{"formula": "Si(001)-2×1 with adsorbed H on all spectator sites", "case": "band of the rock of GeH3 bonded to Ge (2 modes per cell) at the reacting site after the step GeH4(g) → GeH3* + H* (at the two atoms of one dimer (bare Si and bare Ge)), computational cell 2.4 nm² in area", "xc": "PBEsol", "remark": "the product may have lower forms", "harmonic wavenumber (intensity-weighted mean) [cm-1]": 440}
{"formula": "amorphous SiO2 surface with 4.1 OH groups per nm²", "case": "band of the antisymmetric Si-Cl stretch of Cl bonded to Si (mixed with the skeletal bend at Si bonded to three Cl and O; the lower in wavenumber of 2 such; one mode per cell) at the reacting site after the step O-H* + SiCl4 → O-SiCl3* + HCl, computational cell 1.5 nm² in area", "xc": "PBEsol", "remark": "such values missed their lab check in r2SCAN+rVV10; one small patch, and a learned potential made the glass; the product may have lower forms", "harmonic wavenumber [cm-1]": 582}
{"formula": "m-HfO2", "case": "N_{O}-In_{Hf} complex, charge +3, at a 3-fold site of O, C1 symmetry, local vibrational mode: the highest of 2", "xc": "r²SCAN", "remark": "its lab check passed, but had no case like this", "harmonic wavenumber [cm-1]": 1113, "harmonic wavenumber (¹⁵N in place of ¹⁴N at the defect's N) [cm-1]": 1091, "harmonic wavenumber (¹⁸O in place of ¹⁶O at an O 1.35 Å from the defect's N) [cm-1]": 1096}
{"formula": "NH2/NH-terminated β-Si3N4(0001) (6.0 NH2 nm⁻², 6.0 NH nm⁻²)", "case": "band of the N-H stretch of hydrogen-bonded NH2 bonded to two Si (the higher in wavenumber of 2 such; one mode per cell) at the reacting site after the step N-H* + MoF6 → N-MoF5* + HF, computational cell 1.5 nm² in area", "xc": "rev-vdW-DF2", "remark": "such values missed their lab check in r2SCAN+rVV10; the product may have lower forms", "harmonic wavenumber [cm-1]": 2881}
{"formula": "hydroxylated α-Al2O3(0001), with 15.3 bridging OH per nm²", "case": "band of the Hf-Cl stretch of Cl bonded to Hf (one mode per cell) at the reacting site after the step O-H* + O-HfCl3* → (O)2HfCl2* + HCl (earlier: HfCl4 binds at O-H and loses Cl as HCl), 1.4 nm² cell", "xc": "PBEsol", "remark": "such values missed their lab check in r2SCAN+rVV10; the product may have lower forms; less sure, as it couples to atoms that were held", "harmonic wavenumber [cm-1]": 327}